Formula	Space group	observed	Functional	Remark	Result
Fe2O2(OH)Cl·H2O	P21	-	GGA-PBE	-	V/N 14.3 Å3/atom
MnCl2·H2O	Pnma, orthorhombic	-	r2SCAN+rVV10	the magnetic order is undecided	net spin moment 0.00 Bohr magnetons per atom
TcZr2H6	I4/mmm, tetragonal	-	r²SCAN	-	ΔE_f -0.41 eV atom⁻¹
RhEuB	P4/nmm, tetragonal	-	r²SCAN	-	bulk elastic modulus 52 GPa
ZnLiSi	P-6m2, hexagonal	-	r²SCAN	-	V/N 15.2 Å3/atom
MgP4	P41212, tetragonal	MgP4 (CdP4 type, P21/c): density = 2.56 g/cm³ (powder, directly measured density)	LAK	-	mass per unit volume 2.46 g/cm^3; energy relative to the most stable decomposition products -88 meV/atom
Pb10Si6O21Cl2	P63/m, hexagonal	-	r2SCAN+rVV10	-	net spin moment 0.00 Bohr magnetons per atom
AuI2Br	C2/m	-	r2SCAN+rVV10	-	mass per unit volume 5.82 g/cm^3; energy relative to the most stable decomposition products 74 meV/atom; atomisation energy per atom 2.03 eV atom⁻¹; electronic DOS g(E_F) 0.47 per eV per atom